r2SCAN+U and PBEsol+U gives quadruple perovskite YCu3Fe4O12 (space group Im-3) a static dielectric constant ε_0 of 36.5.
r2SCAN+U and HSE06 predicts that monoclinic AgVP2O7 (space group P2_1/c) has a static dielectric constant ε_0 of 8.8.